At the r²SCAN level, P at the Σ5 (210)[001] symmetric tilt grain boundary in fcc Ir (substituting for Ir, 6.05 solute atoms per nm²) (remark: the solute changed the boundary's structure) shows a min. P-Ir interatomic distance, d_min of 2.30 Å, a QTAIM (Bader) atomic charge of the P solute of 0.24 e and a Δδ_n (normal expansion, relative to clean GB) of -0.32 Å.